r2SCAN, harmonic run on cerium platinum antimonide (Ce3Pt3Sb4) (space group I-43d, cubic) finished: antimony mean force constant ⟨F⟩ calculated with r2SCAN = 119 N/m